non-crystalline In-Zn oxide of metal composition In:Zn = 1:2, Zn atom (neighbours O at 1.93, 2.00 and 2.11 Å; H at 1.59 Å; nearest metal Zn at 2.68 Å; 1.59 Å from the defect) at interstitial H (charge -1; as H on metal; nearest metals Zn at 1.6 Å, Zn at 1.9 Å, In at 2.2 Å, Zn at 3.0 Å and In at 3.4 Å)
functional: r2SCAN
remark: not checked against measurements; a learned potential made the glass; usually not the lowest form at this charge; without the cell's charged background, about 0.2 eV higher per unit of positive charge; with the core hole its sign may differ
initial-state contribution to the Zn 1s binding energy shift from the average over Zn atoms in the defect-free film: 0.89 eV
defect-induced initial-state shift in the Zn 1s binding energy of the same atom: 0.65 eV

HfO2 [No. 29], H interstitial paired with Ti incorporated on the Hf sublattice (H_i–Ti_Hf), charge -3, C1 symmetry, local vibrational mode: the highest of 3
functional: r2SCAN
mode kinetic energy fraction on the defect H: 0.98

Ge-I, Sb at a substitutional site paired with In at a substitutional site (SbGe–InGe), lowest-energy configuration for each charge state
functional: HSE06
lowest eigenvalue of the elastic dipole tensor in charge state 0 (positive for lattice expansion): 9.2 eV
intermediate eigenvalue of the elastic dipole tensor in charge state 0 (positive for lattice expansion): 10.4 eV
P_1 in the 0 charge state (elastic dipole principal values ordered P_1 ≥ P_2 ≥ P_3, positive for dilatation of the crystal): 10.4 eV

NH2/NH-terminated β-Si3N4(0001) with 6.0 NH2 nm⁻² and 6.0 NH nm⁻², C atom (in a molecule with no bond to the surface; bonded to H, 2 C and Hf; one of 8 alike) of intact adsorbed Hf(MeCp)2Me(OMe), θ = 0.67 nm⁻²
functional: HSE06 ΔSCF on r²SCAN+rVV10 geometries
remark: not checked against measurements
core-level C 1s binding-energy shift (relative to C bonded to H, 2 C and Hf in gaseous Hf(MeCp)2Me(OMe), a mean over 8 such atoms): -0.98 eV

diamond (C), O at a substitutional site paired with Mg at a substitutional site (OC–MgC), charge -1, spin 1/2, about Cs symmetry, nucleus: C with 4 C at 1.48 to 1.55 Å, 1.48 Å from the atom with the most spin, mean of 2 alike
functional: HSE06
¹³C isotropic hyperfine parameter a_iso: -27.0 MHz
dipolar part of the ¹³C hyperfine interaction, (A∥ − A_iso)/2: 1.28 MHz
spin density integrated over the atom's Voronoi cell: -0.001 electrons
N_s↑ − N_s↓ in the atom's PAW sphere: -0.004 electrons
PAW-sphere p spin population of the atom: -0.016 electrons

reaction Ru(acac)2(CO)2(g) + 1/2 Si2H6(g) → Ru(s) + SiH3OC(CH3)(CHC(CH3)(O))(g) + 7/2 CHCOH(g) + 1/4 O2(g), acac: acetylacetonate
functional: RPBE//rev-vdW-DF2
remark: this method missed its lab check, putting depositions too far uphill
ΔE_el for the reaction: 10.60 eV
free energy change of the reaction at 200 °C, 1 bar of each gas: 7.49 eV
free energy change of the reaction at 300 °C, 1 bar of each gas: 6.90 eV
free energy change of the reaction at 400 °C, 1 bar of each gas: 6.32 eV

BN [No. 216], C interstitial (C_i), charge state -1, 1 unpaired electron, free-carrier scattering neglected, defect concentration 1 × 10²⁰ cm⁻³
functional: r²SCAN + T-matrix and Boltzmann transport
remark: this method missed its lab check on dopants that give free carriers; the defect's scattering is probably a little low; leaves out scattering by the defect's spin or reorientation
phononic thermal conductivity k_ph at 200 K: 708 W/(m K)
phononic thermal conductivity k_ph at 400 K: 314 W/(m K)
phononic thermal conductivity k_ph at 600 K: 254 W/(m K)

non-crystalline Ga-Zn oxide of metal composition Ga:Zn = 2:1, O atom (bonded to 2 Ga and 2 Zn; 3.05 Å from the defect) at interstitial H (charge -1; as a hydroxyl; nearest metals Ga at 2.3 Å, Zn at 2.4 Å, Ga at 2.5 Å, Ga at 2.5 Å and Zn at 2.7 Å)
functional: r2SCAN
remark: such values missed their lab check; a learned potential made the glass; metals trap two of the electrons; includes a lasting rearrangement of the glass
¹⁷O C_Q: 2.52 MHz
EFG asymmetry parameter η: 0.59

gas-phase electron-impact dissociative ionization Mn(CF3)(CO)4 + e⁻ → CO⁺ + Mn(CF3)(CO)3 + 2e⁻
functional: r²SCAN-D4//ωB97X-D3(BJ)
remark: not checked against measurements
thermodynamic threshold (T = 0 K): 15.48 eV

4H-SiC [P63mc], N on C's site next to P on C's site, in its lowest form at each charge
functional: HSE06
remark: the pair may not be bound; not checked against measurements
lowest principal value of the force dipole tensor at defect charge q = +2, Fermi level at the top of the valence band (positive when it dilates the crystal): 6.6 eV
second-largest principal value of the elastic dipole tensor P_ij at q = +2 with the Fermi level at the valence band edge (positive sign for expansion): 16.1 eV
P_1 in the +2 charge state for E_F = E_v (elastic dipole principal values ordered P_1 ≥ P_2 ≥ P_3, positive for dilatation of the crystal): 16.1 eV

non-crystalline In-Ga oxide of metal composition In:Ga = 1:2, O atom (bonded to 1 In and 2 Ga at 1.85 to 2.10 Å) (the higher in coupling of 2 such), undefected host, quenched structure no. 7
functional: r2SCAN
remark: such values missed their lab check; a learned potential made the glass
¹⁷O C_Q: 5.20 MHz
EFG asymmetry parameter η: 0.42

rutile (TiO2), Cr incorporated on the Ti sublattice (CrTi), charge +1, spin 1/2, about C1 symmetry, nucleus: Cr with 6 O at 1.62 to 2.25 Å, part of the defect and with the most spin
functional: HSE06
spin density integrated over the atom's Voronoi cell: 1.152 electrons
N_s↑ − N_s↓ in the atom's PAW sphere: 0.009 electrons
PAW-sphere p spin population of the atom: 0.012 electrons
N_d↑ − N_d↓ in the atom's PAW sphere: 1.145 electrons

Ir self-diffusion along the Σ11 (113)[1-10] symmetric tilt grain boundary in fcc Ir
functional: RPBE
remark: the same calculation in r2SCAN missed its lab check
V_Ir formation energy: 1.36 eV
E^f_SIA (Ir): 5.52 eV

amorphous InGaZnO4 (cooled at 3 K/ps), O atom (bonded to 2 In and 2 Ga; 3.56 Å from the defect) at an O vacancy (charge +2; the missing O was bonded to 1 In, 1 Ga and 1 Zn; nearest metals In at 2.1 Å, Ga at 2.4 Å, Zn at 2.7 Å, Ga at 3.6 Å and Ga at 3.7 Å)
functional: LAK on r²SCAN geometries
remark: such values missed their lab check; a learned potential made the glass; includes a lasting rearrangement of the glass
¹⁷O C_Q: -2.80 MHz

non-crystalline In-Ga oxide of metal composition In:Ga = 3:1, O atom (bonded to 3 In; 1.71 Å from the defect) at an O vacancy holding two H (charge +2; as one H on metal and a hydroxyl; the missing O was bonded to 3 In and 1 Ga; nearest metals Ga at 2.0 Å, In at 2.1 Å, In at 2.2 Å, In at 2.4 Å and In at 3.6 Å)
functional: HSE06 on r²SCAN geometries
remark: such values missed their lab check; a learned potential made the glass
¹⁷O C_Q: 4.34 MHz

quartz (SiO2) [No. 154], Na interstitial paired with N incorporated on the O sublattice (Na_i–N_O), charge +1, spin 1/2, about C1 symmetry, nucleus: N with 2 Si at 1.72 to 1.73 Å and 1 Na at 2.43 Å, part of the defect and with the most spin
functional: HSE06
¹⁴N HFC principal value A_ii (lowest in magnitude): -15.1 MHz
intermediate-magnitude principal value of the ¹⁴N hyperfine tensor: -15.7 MHz
principal ¹⁴N hyperfine coupling constant of largest magnitude: 105 MHz
core-polarization correction to the ¹⁴N Fermi-contact hyperfine coupling: -39.2 MHz

SiO2 on the polar faces of GaN, Ga atom (bonded to 4 N at 1.83 to 1.94 Å; 1.8 Å from the defect's centre; 1.6 Å into the GaN from the interface at the N face (000-1) of GaN) at an N dangling bond (backed by three Ga) (charge -1; 1.0 Å into the GaN from the interface at the N face (000-1) of GaN) in a stack
functional: HSE06 ΔSCF
remark: atoms' shifts narrowly missed their lab check; one small model of the interface
Ga 2p core-level shift relative to the mean binding energy inside defect-free GaN: -1.19 eV

an O vacancy with added H near the interface of amorphous Al2O3 on amorphous InGaZnO4, 0.4 Å into the amorphous Al2O3 from interface 2
functional: HISS
remark: one site in one model; the defect moves or rebonds away from this site; an unsure charge correction; a lower structure may be missing; the passivant doesn't stay bonded at the defect; its depth differs with its charge; not checked against measurements
DFT reaction energy of passivation against H2 molecules, E_F at mid-gap in amorphous InGaZnO4 (negative values exothermic): -2.13 eV

amorphous In-Ga-Zn-O (In:Ga:Zn = 5:1:3), O atom (bonded to 3 In and 1 Zn; 2.56 Å from the defect) at interstitial H (charge +1; as a hydroxyl; nearest metals Zn at 2.3 Å, Zn at 2.4 Å, Zn at 2.6 Å, In at 2.8 Å and Zn at 3.0 Å)
functional: LAK on r²SCAN geometries
remark: such values missed their lab check; a learned potential made the glass
¹⁷O C_Q: -2.43 MHz

the product complex of the gas-phase ligand exchange Co(CH2CHCH2)(CO)3 + SiH(CH3)3 → CoH(CO)3 + Si(CH2CHCH2)(CH3)3, singlet
functional: ωB97M-V//ωB97X-D3(BJ)
remark: not checked against measurements
enthalpy minus the summed enthalpies of the isolated reactants, all at 298 K: -33.0 kJ/mol

rutile GeO2, Si incorporated on the O sublattice (SiO)
functional: r²SCAN with HSE06 band edges
remark: an unsure finite-size correction; the host's gap may be too narrow
(+6/+4) level relative to the valence band maximum: 1.36 eV
(+6/+4) level's depth below the conduction band minimum: 2.40 eV

amorphous In-Ga-Zn oxide (In:Ga:Zn = 1:1:4), O atom (bonded to 1 In, 1 Ga and 2 Zn; 2.79 Å from the defect) at interstitial H (charge +1; as a hydroxyl; nearest metals Zn at 2.4 Å, Zn at 2.4 Å, Zn at 2.4 Å, Zn at 2.6 Å and In at 2.7 Å)
functional: r2SCAN
remark: not checked against measurements; a learned potential made the glass; includes a lasting rearrangement of the glass; without the cell's charged background, about 0.2 eV higher per unit of positive charge; with the core hole its sign may differ
initial-state contribution to the O 1s binding energy shift from the average over O atoms in the defect-free film: 0.40 eV
defect-induced initial-state shift in the O 1s binding energy of the same atom: -0.03 eV

OH-terminated monoclinic ZrO2(-111) (4.5 bridging OH nm⁻²), band of the Zr-O stretch of O bonded to Hf and Zr (mixed with the antisymmetric Zr-O stretch of O bonded to Hf and three Zr; one mode per cell) at the reacting site before the step O-HfCl3* + H2O → O-HfCl2(OH)* + HCl (earlier: HfCl4 binds at O-H and loses Cl as HCl), simulation cell of 1.3 nm²
functional: rev-vdW-DF2
remark: such values missed their lab check in r2SCAN+rVV10; less sure, as it couples to atoms that were held
band position (harmonic approximation): 577 cm-1

ordered Hf0.5Zr0.5O2 [No. 7], Ta incorporated on the Hf sublattice paired with N incorporated on the O sublattice (TaHf–NO), polar orthorhombic phase, Hf and Zr in alternate (001) planes, charge -1, spin 1/2, on the O site with 2 Hf and 2 Zr at a mean 2.19 Å, about C1 symmetry, nucleus: Zr with 7 O at 2.04 to 2.25 Å, 3.46 Å from the atom with the most spin
functional: HSE06
remark: not checked against measurements
C_Q(⁹¹Zr): -17.2 MHz
EFG asymmetry parameter η: 0.88

fcc Rh Σ3(111)[1-10] symmetrical tilt grain boundary with Ta solute, 1 solute atom per 0.75 nm²
functional: r2SCAN
remark: only its sign was checked against measurements; the host has moments that may be an artifact
ΔW_sep per solute atom (Rice-Wang), solute at the most stable site of either fracture surface, negative for embrittlement: -0.33 eV
change in ideal work of separation per area, solute in its most stable free-surface site on either side: -0.07 J/m2

amorphous In-Ga-Zn-O (In:Ga:Zn = 10:1:1), O atom (bonded to 3 In and 1 Zn; 3.31 Å from the defect) at an O vacancy (charge 0; the missing O was bonded to 4 In; nearest metals In at 1.7 Å, In at 2.0 Å, In at 2.5 Å, In at 2.9 Å and Zn at 3.7 Å)
functional: HSE06 on r²SCAN geometries
remark: such values missed their lab check; a learned potential made the glass
¹⁷O C_Q: -1.60 MHz

amorphous In-Ga-Zn-O (In:Ga:Zn = 2:1:3), O atom (bonded to 3 In and 1 Zn; 2.94 Å from the defect) at interstitial H (charge -1; as H on metal; nearest metals Zn at 1.7 Å, Zn at 1.7 Å, Zn at 2.6 Å, Zn at 2.7 Å and Zn at 3.0 Å)
functional: r2SCAN
remark: such values missed their lab check; a learned potential made the glass; usually not the lowest form at this charge; includes a lasting rearrangement of the glass
¹⁷O C_Q: -1.59 MHz
EFG asymmetry parameter η: 0.57

sphalerite ZnTe, Zn vacancy paired with P incorporated on the Te sublattice (VZn–PTe), lowest-energy configuration for each charge state
functional: DD-r²SCAN
remark: the pair may not be bound; not checked against measurements
(−1/−2) level relative to the valence band maximum: 0.57 eV
pressure coefficient of the (-1/-2) transition level relative to the valence band maximum: -82 meV/GPa
pressure coefficient of the energy separation from the (-1/-2) level up to the CBM: 188 meV/GPa

cubic Sc2O3 [Ia-3], vacancy of Sc next to interstitial H, charge -2, C1 symmetry
functional: r2SCAN
H–O bond length at the defect: 0.983 Å
d(H···O) from the defect H to the closest acceptor it faces: 1.931 Å
total spin magnetic moment: 0 μ_B

the reaction Al(CH3CH(CH2)CH3)(Cp)* → Al(CH3CH(CH2)CH3)* + (Cp)* on Al-terminated Ni2Al3(10-11)
functional: harmonic transition-state theory on RPBE//rev-vdW-DF2
remark: no saddle, as the path falls straight to the products
log10(k_1/s⁻¹), forward step, T = 200 °C: 12.7
log10(k_1/s⁻¹), forward step, T = 300 °C: 12.9
log10(k_1/s⁻¹), forward step, T = 400 °C: 13.0
300 °C reverse rate constant per site at unit coverages, log10(k/s⁻¹): 2.8

2H-WS2 [P63/mmc], C on S's site next to C on S's site, 2H polytype, at the measured lattice, charge 0, D3h symmetry, local vibrational mode: the 5th highest of 5, mostly of atoms other than the defect's C and C, in a phonon gap
functional: r2SCAN
remark: its lab check passed, but had no case like this
harmonic wavenumber ν̃: 210 cm-1
harmonic frequency with both ¹²C atoms of the defect replaced by ¹³C: 210 cm-1

reaction Cu(hfac)(cod)(g) + 3 [Al(CH3)2Cl]2(g) → CuAl2(s) + Al(hfac)(CH3)2(g) + 3 Al(CH3)Cl2(g) + cod(g) + 7/3 CH3CCH(g) + 35/6 H2(g), cod: 1,5-cyclooctadiene, hfac: hexafluoroacetylacetonate
functional: RPBE//rev-vdW-DF2
remark: this method missed its lab check, putting depositions too far uphill
ΔE_el for the reaction: 7.61 eV
free energy change of the reaction at 200 °C, 1 bar of each gas: 0.63 eV
free energy change of the reaction at 300 °C, 1 bar of each gas: -0.58 eV
free energy change of the reaction at 400 °C, 1 bar of each gas: -1.78 eV